Calculated properties

With DFT-r2SCAN, we obtain for La6MgGe2S14 (space group P3, No. 143) an electron density of states mass of 1.8 m_e, an effective density of conduction states at 300 K of 6e+19 per cm³, a distance to the next conduction band of 0.25 eV, a hole mass of 0.82 m_e, a hole density of states mass of 0.99 m_e and an effective density of valence states at 300 K of 2.5e+19 per cm³.

With r2SCAN+rVV10, we obtain for GaSiAsS (space group P3m1, No. 156) an electron density of states mass of 1.4 m_e, an effective density of conduction states at 300 K of 4.1e+19 per cm³, a distance to the next conduction band of 0.40 eV, a hole mass of 0.43 m_e, a hole density of states mass of 0.89 m_e and an effective density of valence states at 300 K of 2.1e+19 per cm³.

Calculations on Ba6RhAs2Br3 (space group C2/m) with r2SCAN+rVV10 yield an electron density of states mass of 3.8 m_e, an effective density of conduction states at 300 K of 1.9e+20 per cm³, a distance to the next conduction band of 0.14 eV, a hole mass of 8.3 m_e, a hole density of states mass of 15 m_e and an effective density of valence states at 300 K of 1.5e+21 per cm³.

Calculations on RbHgAuS2 (space group P2/c, No. 13) with r2SCAN+rVV10 yield an electron density of states mass of 0.96 m_e, an effective density of conduction states at 300 K of 2.4e+19 per cm³, a distance to the next conduction band of 0.21 eV, a hole mass of 0.84 m_e, a hole density of states mass of 0.84 m_e and an effective density of valence states at 300 K of 1.9e+19 per cm³.

With r2SCAN+rVV10, we obtain for KHgF (space group P4/nmm, No. 129) an electron density of states mass of 1.6 m_e, an effective density of conduction states at 300 K of 4.9e+19 per cm³, a distance to the next conduction band of 1.38 eV, a hole mass of 0.30 m_e, a hole density of states mass of 3.8 m_e and an effective density of valence states at 300 K of 1.9e+20 per cm³.

With r2SCAN+U+rVV10, we obtain for WMo2Cl12 (space group P-31m, No. 162) an electron density of states mass of 5.8 m_e, an effective density of conduction states at 300 K of 3.5e+20 per cm³, a distance to the next conduction band of its spin of 0.22 eV, a hole mass of 7.8 m_e, a hole density of states mass of 13 m_e and an effective density of valence states at 300 K of 1.2e+21 per cm³.

Calculations on Ba3Cr2NpO9 (space group P-3m1, No. 164) with r2SCAN+U yield an electron density of states mass of 26 m_e, an effective density of conduction states at 300 K of 3.4e+21 per cm³, a distance to the next conduction band of its spin of 0.00 eV, a hole mass of 5.3 m_e, a hole density of states mass of 8.6 m_e and an effective density of valence states at 300 K of 6.4e+20 per cm³.

With DFT-r2SCAN, we obtain for Cs4BiPa3O12 (space group Im-3m, No. 229) an electron density of states mass of 0.56 m_e, an effective density of conduction states at 300 K of 1e+19 per cm³, a distance to the next conduction band of 2.02 eV, a hole mass of 2.0 m_e, a hole density of states mass of 5.3 m_e and an effective density of valence states at 300 K of 3.1e+20 per cm³.

Calculations on Na2TbAcSe4 (space group P2/m, No. 10) with r2SCAN+rVV10 yield an electron density of states mass of 0.66 m_e, an effective density of conduction states at 300 K of 1.4e+19 per cm³, a distance to the next conduction band of 0.13 eV, a hole mass of 1.3 m_e, a hole density of states mass of 3.7 m_e and an effective density of valence states at 300 K of 1.8e+20 per cm³.

Calculations on AgVBr6 (space group R-3, No. 148) with r2SCAN+rVV10 yield an electron density of states mass of 2.2 m_e, an effective density of conduction states at 300 K of 8.1e+19 per cm³, a distance to the next conduction band of 0.12 eV, a hole mass of 1.5 m_e, a hole density of states mass of 5.1 m_e and an effective density of valence states at 300 K of 2.9e+20 per cm³.

Calculations on K2HfGe2O7 (space group C2/c, No. 15) with DFT-r2SCAN yield an electron density of states mass of 0.45 m_e, an effective density of conduction states at 300 K of 7.7e+18 per cm³, a distance to the next conduction band of 0.61 eV, a hole mass of 4.3 m_e, a hole density of states mass of 5.9 m_e and an effective density of valence states at 300 K of 3.6e+20 per cm³.

With DFT-r2SCAN, we obtain for ZnIr2S4 (space group Fd-3m) an electron density of states mass of 1.5 m_e, an effective density of conduction states at 300 K of 4.5e+19 per cm³, a distance to the next conduction band of 0.00 eV, a hole mass of 1.4 m_e, a hole density of states mass of 6.3 m_e and an effective density of valence states at 300 K of 4e+20 per cm³.

Calculations on GePoO4 (space group I4_1/amd, No. 141) with DFT-r2SCAN yield an electron density of states mass of 2.5 m_e, an effective density of conduction states at 300 K of 9.9e+19 per cm³, a distance to the next conduction band of 0.72 eV, a hole mass of 0.77 m_e, a hole density of states mass of 3.1 m_e and an effective density of valence states at 300 K of 1.3e+20 per cm³.

Calculations on CdZn(SeCN)4 (space group I-4) with DFT-r2SCAN yield an electron density of states mass of 1.4 m_e, an effective density of conduction states at 300 K of 4.3e+19 per cm³, a distance to the next conduction band of 0.73 eV, a hole mass of 6.6 m_e, a hole density of states mass of 11 m_e and an effective density of valence states at 300 K of 9.2e+20 per cm³.

With DFT-r2SCAN, we obtain for Ca3Ce2ThN6 (space group C2/m, No. 12) an electron density of states mass of 15 m_e, an effective density of conduction states at 300 K of 1.4e+21 per cm³, a distance to the next conduction band of 0.01 eV, a hole mass of 3.4 m_e, a hole density of states mass of 5.2 m_e and an effective density of valence states at 300 K of 3e+20 per cm³.

With r2SCAN+rVV10, we obtain for K3In2As3 (space group Cmce, No. 64) an electron density of states mass of 0.16 m_e, an effective density of conduction states at 300 K of 1.6e+18 per cm³, a distance to the next conduction band of 0.29 eV, a hole mass of 3.3 m_e, a hole density of states mass of 4.0 m_e and an effective density of valence states at 300 K of 2e+20 per cm³.